formula, symmetry, method, result
Ta2MoTc, "Fm-3m, no. 225", r²SCAN, modulus of elasticity in shear 114 GPa; E-modulus 299 GPa
Ga4Bi3As, "I-42m, no. 121", r2SCAN+rVV10, K_0 50 GPa